Relaxed structures from a DFT study of interstitial Mg at the perfect basal screw dislocation in AlN (P63mc)

They can include metastable forms and reference structures, such as a clean host or a free molecule. Learned potentials proposed many of the starting structures, and made any amorphous part.

The defect in the perfect supercell (Al288MgN288), relaxed in r2SCAN:
577
Lattice="16.144 -14.9349 0 16.144 14.9349 0 0 0 12.4276" pbc="T T T"
Al 14.338 -12.454 0.011
N 14.352 -10.554 0.001
N 19.763 -10.465 0.012
Al 12.554 -9.968 0.002
Al 17.932 -9.951 0.011
N 12.559 -8.07 0
N 17.937 -8.052 0.003
Al 8.98 -7.492 -0.001
Al 14.346 -7.464 0.005
Al 19.731 -7.467 0.004
N 8.984 -5.593 0
N 14.353 -5.57 0.002
N 19.732 -5.57 0.001
N 25.107 -5.584 0
Al 7.194 -5.017 0.005
Al 12.561 -4.989 0.001
Al 17.938 -4.983 0.001
Al 23.317 -4.984 0
N 7.198 -3.117 0.009
N 12.562 -3.091 0
N 17.938 -3.084 0
N 23.315 -3.087 -0.001
Al 8.993 -2.516 0.003
Al 14.356 -2.5 0
Al 19.731 -2.496 0
Al 25.107 -2.503 -0.001
N 8.996 -0.615 0.007
N 14.356 -0.601 0
N 19.732 -0.597 0
Al 7.221 -0.023 0.019
Al 12.564 -0.015 0.001
Al 17.939 -0.01 0
Al 23.317 -0.013 -0.001
N 7.169 1.874 0
N 12.557 1.884 -0.001
N 17.938 1.89 -0.001
N 23.32 1.887 -0.001
N 28.7 1.879 0.002
Al 8.972 2.472 -0.001
Al 14.351 2.475 -0.001
Al 19.732 2.477 -0.001
Al 25.113 2.472 0
N 8.962 4.37 -0.001
N 14.348 4.377 -0.001
N 25.116 4.371 0
Al 7.171 4.965 0.001
Al 12.55 4.956 -0.001
Al 17.938 4.966 -0.001
Al 23.324 4.958 -0.001
N 12.547 6.854 -0.001
N 17.938 6.876 -0.001
Al 8.964 7.452 0
Al 19.732 7.455 -0.001
Al 12.538 9.931 -0.001
Al 17.934 9.952 0.003
N 17.924 11.998 0.02
Al 14.329 12.414 0.001
Al 1.718 -0.885 0.127
Al 3.623 2.627 0.09
Al 17.048 -12.446 1.538
N 6.27 -0.61 1.542
Al 4.477 -0.004 1.542
N 20.631 6.865 1.547
N 17.036 9.379 1.55
N 15.256 -13.062 1.55
N 11.662 -10.564 1.554
N 17.035 -10.537 1.567
Al 15.245 -9.956 1.559
Al 20.647 -9.92 1.581
N 9.872 -8.077 1.554
N 15.246 -8.06 1.554
N 20.633 -8.038 1.566
Al 11.664 -7.483 1.555
Al 17.04 -7.469 1.557
Al 22.427 -7.466 1.557
N 6.289 -5.597 1.554
N 11.668 -5.584 1.554
N 17.043 -5.572 1.556
N 22.423 -5.571 1.554
Al 9.877 -5 1.555
Al 15.25 -4.984 1.556
Al 20.628 -4.984 1.555
Al 26 -4.996 1.554
N 4.506 -3.117 1.565
N 9.879 -3.101 1.556
N 15.251 -3.086 1.554
N 20.627 -3.086 1.554
N 26 -3.096 1.553
Al 6.303 -2.515 1.558
Al 11.671 -2.505 1.555
Al 17.043 -2.497 1.554
Al 22.419 -2.499 1.553
Al 27.79 -2.511 1.554
N 11.671 -0.606 1.556
N 17.044 -0.598 1.553
N 22.421 -0.6 1.552
N 27.8 -0.61 1.55
Al 9.882 -0.018 1.56
Al 15.251 -0.012 1.553
Al 20.628 -0.01 1.553
Al 26.006 -0.017 1.552
Al 31.365 -0.022 1.566
N 4.491 1.894 1.566
N 9.865 1.881 1.553
N 15.248 1.888 1.552
N 20.628 1.89 1.552
N 26.01 1.882 1.553
Al 6.292 2.48 1.564
Al 11.66 2.471 1.553
Al 17.041 2.476 1.552
Al 22.423 2.474 1.553
Al 27.801 2.472 1.555
N 6.28 4.378 1.559
N 11.654 4.369 1.553
N 17.04 4.378 1.551
N 22.424 4.375 1.552
Al 9.861 4.96 1.554
Al 15.245 4.961 1.553
Al 20.63 4.961 1.55
Al 26.012 4.96 1.554
N 9.857 6.859 1.553
N 15.245 6.866 1.553
Al 11.651 7.444 1.553
Al 22.432 7.438 1.553
Al 17.038 7.452 1.551
N 11.649 9.344 1.554
Al 15.206 9.893 1.557
Al 20.645 9.913 1.568
N 15.182 11.784 1.566
N 0.819 -0.738 1.668
Al 16.945 12.287 1.702
N 17.934 -13.061 3.098
Al 14.351 -12.462 3.106
N 14.352 -10.563 3.108
N 19.731 -10.554 3.109
Al 12.558 -9.972 3.108
Al 17.935 -9.955 3.113
N 12.561 -8.073 3.107
N 17.94 -8.059 3.112
N 23.316 -8.069 3.11
Al 8.976 -7.49 3.107
Al 14.352 -7.476 3.109
Al 19.73 -7.461 3.116
N 8.978 -5.589 3.106
N 14.355 -5.578 3.109
N 19.731 -5.567 3.111
N 25.106 -5.584 3.108
Al 7.187 -5.005 3.108
Al 12.563 -4.992 3.108
Al 17.937 -4.982 3.109
Al 23.316 -4.987 3.109
N 7.187 -3.102 3.107
N 12.565 -3.093 3.107
N 17.939 -3.084 3.107
N 23.313 -3.089 3.107
N 28.674 -3.107 3.112
Al 3.593 -2.525 3.113
Al 8.982 -2.511 3.107
Al 14.356 -2.5 3.107
Al 19.732 -2.497 3.107
Al 25.105 -2.504 3.107
N 3.58 -0.62 3.086
N 8.971 -0.61 3.104
N 14.356 -0.601 3.107
N 19.732 -0.598 3.106
N 25.109 -0.605 3.105
N 30.469 -0.618 3.111
Al 1.788 -0.022 3.112
Al 7.179 -0.02 3.105
Al 12.564 -0.015 3.108
Al 17.94 -0.01 3.106
Al 23.316 -0.014 3.105
Al 28.682 -0.017 3.109
N 7.178 1.879 3.11
N 12.557 1.884 3.106
N 17.938 1.89 3.105
N 23.319 1.886 3.105
N 28.701 1.882 3.106
Al 3.582 2.482 3.119
Al 8.973 2.471 3.109
Al 14.35 2.473 3.105
Al 19.732 2.476 3.105
Al 25.113 2.472 3.106
N 8.967 4.37 3.109
N 14.347 4.373 3.104
N 19.732 4.377 3.104
N 25.116 4.371 3.107
Al 7.179 4.968 3.113
Al 12.55 4.955 3.107
Al 17.937 4.96 3.105
Al 23.323 4.957 3.107
N 12.546 6.853 3.107
N 17.936 6.865 3.103
N 23.325 6.856 3.107
Al 14.338 7.432 3.113
Al 19.738 7.432 3.109
Al 8.965 7.452 3.109
N 14.332 9.328 3.116
N 19.741 9.33 3.11
Al 12.539 9.928 3.111
Al 17.948 9.89 3.132
Al 14.31 12.418 3.122
N 17.953 11.78 3.153
N 0.889 -0.623 4.649
N 15.247 -13.06 4.66
Al 17.036 -12.461 4.658
N 11.663 -10.563 4.661
N 17.043 -10.564 4.665
Al 15.248 -9.969 4.661
Al 20.628 -9.963 4.664
N 9.872 -8.076 4.659
N 15.25 -8.071 4.661
N 20.626 -8.066 4.664
Al 11.665 -7.485 4.66
Al 17.041 -7.473 4.663
Al 22.42 -7.476 4.663
N 6.287 -5.592 4.658
N 11.667 -5.585 4.66
N 17.043 -5.576 4.663
N 22.419 -5.578 4.662
Al 9.875 -4.999 4.659
Al 15.251 -4.987 4.661
Al 20.627 -4.982 4.663
Al 25.999 -4.997 4.662
N 4.494 -3.106 4.657
N 9.876 -3.099 4.658
N 15.252 -3.088 4.66
N 20.627 -3.085 4.661
N 25.995 -3.098 4.662
Al 6.288 -2.515 4.658
Al 11.668 -2.506 4.659
Al 17.044 -2.496 4.66
Al 22.419 -2.499 4.661
Al 27.782 -2.51 4.663
N 6.278 -0.613 4.656
N 11.664 -0.606 4.659
N 17.044 -0.597 4.66
N 22.421 -0.6 4.66
N 27.787 -0.61 4.659
Al 4.488 -0.026 4.65
Al 9.871 -0.019 4.658
Al 15.252 -0.011 4.659
Al 20.628 -0.011 4.659
Al 25.998 -0.016 4.66
Al 31.377 -0.026 4.655
N 4.482 1.875 4.66
N 9.867 1.88 4.66
N 15.248 1.888 4.659
N 20.629 1.888 4.659
N 26.009 1.883 4.66
Al 6.279 2.473 4.661
Al 11.66 2.47 4.66
Al 17.042 2.474 4.659
Al 22.423 2.472 4.66
Al 27.802 2.473 4.66
N 6.275 4.372 4.662
N 11.656 4.368 4.661
N 17.04 4.374 4.659
N 22.425 4.37 4.659
Al 9.864 4.96 4.662
Al 15.243 4.951 4.661
Al 20.632 4.954 4.66
Al 26.013 4.96 4.66
N 15.24 6.848 4.662
N 9.858 6.858 4.662
N 20.634 6.853 4.66
Al 11.651 7.443 4.661
Al 17.032 7.427 4.663
Al 22.429 7.441 4.659
N 11.646 9.342 4.662
N 17.028 9.322 4.665
Al 15.236 9.919 4.662
Al 20.639 9.925 4.661
N 15.238 11.825 4.658
Al 17.032 12.411 4.674
N 17.937 -13.06 6.223
Al 14.348 -12.462 6.211
N 14.355 -10.564 6.216
N 19.731 -10.562 6.217
Al 12.559 -9.973 6.214
Al 17.937 -9.97 6.216
N 12.562 -8.074 6.213
N 17.937 -8.071 6.217
N 23.314 -8.072 6.216
Al 8.975 -7.489 6.212
Al 14.354 -7.48 6.213
Al 19.729 -7.472 6.215
N 8.978 -5.589 6.211
N 14.356 -5.581 6.214
N 19.73 -5.575 6.215
N 25.105 -5.585 6.215
Al 7.187 -5.004 6.209
Al 12.564 -4.993 6.212
Al 17.939 -4.981 6.213
Al 23.314 -4.989 6.215
N 7.186 -3.102 6.208
N 12.566 -3.094 6.21
N 17.94 -3.083 6.213
N 23.312 -3.091 6.215
N 28.684 -3.105 6.211
Al 3.591 -2.523 6.205
Al 8.981 -2.512 6.21
Al 14.357 -2.499 6.212
Al 19.732 -2.494 6.214
Al 25.104 -2.504 6.215
N 3.584 -0.617 6.211
N 8.973 -0.61 6.211
N 14.356 -0.6 6.212
N 19.733 -0.596 6.214
N 25.108 -0.605 6.215
N 30.469 -0.619 6.2
Al 1.792 -0.022 6.168
Al 7.181 -0.023 6.206
Al 12.564 -0.016 6.21
Al 17.939 -0.01 6.214
Al 23.316 -0.013 6.214
Al 28.681 -0.019 6.207
N 7.175 1.877 6.213
N 12.556 1.883 6.213
N 17.938 1.889 6.214
N 23.319 1.885 6.213
N 28.7 1.881 6.213
Al 3.587 2.477 6.205
Al 8.971 2.471 6.213
Al 14.35 2.47 6.214
Al 19.732 2.472 6.213
Al 25.112 2.472 6.213
N 8.965 4.369 6.215
N 14.346 4.369 6.215
N 19.733 4.371 6.213
N 25.116 4.371 6.213
Al 7.175 4.965 6.214
Al 12.551 4.955 6.214
Al 17.939 4.954 6.214
Al 23.323 4.957 6.212
N 12.547 6.854 6.214
N 17.939 6.853 6.214
N 23.325 6.856 6.211
Al 14.34 7.437 6.212
Al 19.735 7.436 6.212
Al 8.964 7.451 6.215
N 14.336 9.336 6.211
N 19.735 9.337 6.21
Al 12.542 9.93 6.213
Al 17.939 9.908 6.206
N 17.945 11.807 6.201
Al 14.327 12.415 6.206
N 0.838 -0.668 7.663
Al 31.347 -0.024 7.743
Al 17.013 12.365 7.716
N 15.249 -13.061 7.772
Al 17.038 -12.472 7.778
N 11.661 -10.564 7.766
N 17.048 -10.576 7.779
Al 15.248 -9.969 7.769
Al 20.632 -9.955 7.761
N 9.872 -8.077 7.764
N 15.252 -8.07 7.768
N 20.627 -8.063 7.768
Al 11.664 -7.484 7.764
Al 17.04 -7.463 7.763
Al 22.422 -7.476 7.768
N 6.286 -5.594 7.761
N 11.669 -5.585 7.765
N 17.042 -5.569 7.765
N 22.419 -5.578 7.769
Al 9.878 -5.001 7.762
Al 15.249 -4.982 7.764
Al 20.628 -4.981 7.766
Al 26.001 -4.996 7.767
N 4.495 -3.102 7.758
N 9.882 -3.102 7.758
N 15.251 -3.085 7.765
N 20.627 -3.084 7.767
N 26 -3.096 7.767
Al 6.294 -2.52 7.759
Al 11.672 -2.506 7.762
Al 17.043 -2.496 7.767
Al 22.419 -2.498 7.767
Al 27.79 -2.51 7.764
N 6.281 -0.614 7.769
N 11.672 -0.606 7.762
N 17.044 -0.597 7.767
N 22.421 -0.599 7.768
N 27.8 -0.609 7.769
Al 4.493 -0.017 7.754
Al 9.885 -0.018 7.756
Al 15.25 -0.012 7.767
Al 20.628 -0.01 7.768
Al 26.005 -0.017 7.768
N 4.487 1.881 7.762
N 9.864 1.881 7.767
N 15.248 1.887 7.768
N 20.629 1.889 7.768
N 26.009 1.882 7.766
Al 6.288 2.475 7.761
Al 11.66 2.471 7.767
Al 17.041 2.474 7.768
Al 22.424 2.473 7.767
Al 27.799 2.472 7.765
N 6.275 4.371 7.769
N 11.654 4.369 7.768
N 17.04 4.375 7.769
N 22.425 4.372 7.766
Al 9.861 4.959 7.768
Al 15.243 4.955 7.767
Al 20.632 4.955 7.766
Al 26.012 4.959 7.765
N 9.858 6.858 7.768
N 15.242 6.855 7.766
N 20.633 6.855 7.765
Al 11.651 7.444 7.767
Al 17.035 7.436 7.763
Al 22.429 7.439 7.763
N 11.649 9.344 7.767
N 17.032 9.339 7.762
Al 15.229 9.914 7.762
Al 20.64 9.924 7.756
N 15.224 11.815 7.761
Al 1.726 -0.152 9.133
Al 14.333 -12.454 9.315
N 14.346 -10.557 9.32
N 19.728 -10.549 9.326
Al 12.551 -9.968 9.318
Al 17.937 -9.925 9.31
N 12.559 -8.07 9.318
N 23.313 -8.074 9.323
N 17.942 -8.042 9.315
Al 8.979 -7.493 9.318
Al 14.348 -7.466 9.315
Al 19.734 -7.454 9.316
N 8.985 -5.594 9.317
N 14.354 -5.572 9.317
N 19.732 -5.563 9.32
N 25.105 -5.585 9.321
Al 7.195 -5.018 9.308
Al 12.561 -4.99 9.318
Al 17.937 -4.98 9.321
Al 23.316 -4.986 9.32
N 7.205 -3.119 9.299
N 12.563 -3.091 9.318
N 17.938 -3.083 9.32
N 23.314 -3.088 9.32
N 28.687 -3.101 9.318
Al 3.6 -2.538 9.301
Al 8.996 -2.516 9.31
Al 14.356 -2.5 9.32
Al 19.731 -2.496 9.321
Al 25.107 -2.503 9.32
N 3.573 -0.604 9.346
N 9.002 -0.615 9.309
N 14.356 -0.601 9.32
N 19.732 -0.597 9.321
N 25.111 -0.604 9.321
N 30.504 -0.61 9.325
Al 7.229 -0.024 9.291
Al 12.564 -0.016 9.318
Al 17.939 -0.01 9.321
Al 23.318 -0.013 9.321
Al 28.695 -0.019 9.322
N 7.166 1.873 9.325
N 12.556 1.883 9.32
N 17.938 1.89 9.321
N 23.32 1.887 9.321
N 28.696 1.88 9.319
Al 3.611 2.514 9.281
Al 8.97 2.472 9.322
Al 14.35 2.473 9.321
Al 19.732 2.477 9.321
Al 25.113 2.472 9.32
N 8.962 4.369 9.322
N 14.347 4.373 9.322
N 19.732 4.379 9.322
N 25.116 4.372 9.32
Al 7.172 4.962 9.322
Al 12.551 4.956 9.321
Al 17.937 4.962 9.322
Al 23.323 4.958 9.319
N 12.549 6.855 9.321
N 17.936 6.869 9.323
N 23.326 6.859 9.318
Al 14.341 7.437 9.318
Al 19.736 7.437 9.314
Al 8.964 7.451 9.321
N 14.338 9.337 9.318
N 19.738 9.342 9.311
Al 12.542 9.932 9.318
Al 17.945 9.908 9.301
N 17.945 11.822 9.28
Al 14.327 12.421 9.309
N 17.941 -13.12 9.38
N 4.524 -3.111 10.844
N 0.946 -0.642 10.845
Al 4.685 -0.153 10.836
Al 16.99 12.344 10.775
N 15.232 -13.04 10.875
Al 16.944 -12.309 10.889
N 11.663 -10.563 10.875
N 17.016 -10.465 10.854
Al 15.214 -9.921 10.871
Al 20.638 -9.925 10.87
N 9.873 -8.077 10.873
N 15.236 -8.039 10.874
N 20.63 -8.043 10.868
Al 11.665 -7.482 10.873
Al 17.039 -7.467 10.876
Al 22.425 -7.465 10.874
N 6.294 -5.591 10.871
N 11.669 -5.583 10.873
N 17.043 -5.57 10.874
N 22.422 -5.571 10.875
Al 9.877 -5.001 10.872
Al 15.249 -4.985 10.874
Al 20.628 -4.981 10.876
Al 26 -4.996 10.873
N 9.877 -3.1 10.872
N 15.25 -3.087 10.873
N 20.627 -3.083 10.874
N 26.001 -3.096 10.873
Al 6.349 -2.567 10.862
Al 11.671 -2.505 10.873
Al 17.043 -2.497 10.874
Al 22.42 -2.498 10.874
Al 27.791 -2.509 10.872
N 6.404 -0.665 10.866
N 11.671 -0.606 10.873
N 17.043 -0.598 10.874
N 22.421 -0.599 10.874
N 27.803 -0.609 10.874
Al 9.882 -0.021 10.873
Al 15.25 -0.012 10.874
Al 20.628 -0.01 10.874
Al 26.007 -0.016 10.874
Al 31.399 -0.003 10.879
N 4.432 1.814 10.9
N 9.864 1.878 10.874
N 15.248 1.889 10.874
N 20.629 1.89 10.874
N 26.01 1.883 10.874
Al 6.27 2.461 10.88
Al 11.66 2.47 10.873
Al 17.041 2.476 10.874
Al 22.423 2.475 10.874
Al 27.801 2.473 10.875
N 6.263 4.358 10.874
N 11.653 4.368 10.874
N 17.04 4.379 10.875
N 22.423 4.376 10.873
Al 9.862 4.96 10.874
Al 15.246 4.96 10.873
Al 20.63 4.964 10.875
Al 26.013 4.959 10.874
N 9.858 6.859 10.874
N 15.248 6.865 10.873
N 20.631 6.871 10.876
Al 11.651 7.445 10.873
Al 22.433 7.44 10.873
Al 17.038 7.455 10.875
N 11.649 9.346 10.872
N 17.041 9.383 10.879
Al 15.22 9.913 10.871
Al 20.647 9.909 10.855
N 15.221 11.818 10.867
Mg 2.557 0.853 11.109
N 17.959 -12.831 12.392
N 23.312 -8.071 12.426
N 28.686 -3.102 12.425
Al 3.699 -2.592 12.416
N 3.588 -0.643 12.367
N 25.111 -0.604 12.426
N 30.507 -0.619 12.422
Al 28.698 -0.021 12.426
N 19.73 4.379 12.426
N 23.327 6.858 12.426
Al 14.338 7.434 12.425
N 14.332 9.332 12.422
N 19.726 9.385 12.425
